Calculated properties

HSE06 gives W on Ga's site with added H near the interface of amorphous SiO2 on β-Ga2O3(-201) (β-Ga2O3, d = 2.6 Å from interface 1) (remark: one site in one model; this method missed its lab check) an isotropic W-183 hyperfine coupling of the atom with the most spin (charge state +2) of -95.3 MHz.